DFT results

PBE gives WTaSe₂Te₂ (space group P6̄m2, hexagonal) a D(E) averaged from about 0.2 eV below to about 0.2 eV above E_F of 0.719 states/eV per atom.

PBE predicts that Ni₃Cd₃AlAs (space group Pmm2, orthorhombic) has a D(E) averaged from about 0.2 eV below to about 0.2 eV above E_F of 0.375 states/eV per atom.

revPBE gives TiNbSi4 (space group F222) a D(E) averaged from about 0.2 eV below to about 0.2 eV above E_F of 0.256 states/eV per atom.

PBEsol gives IrCo₂NiAl₄ (space group Pmm2, orthorhombic) a D(E) averaged from about 0.2 eV below to about 0.2 eV above E_F of 0.516 states/eV per atom, a spin polarisation of the electronic states near the Fermi level of 7.57 % and a maximum local spin moment of 0.372 μ_B.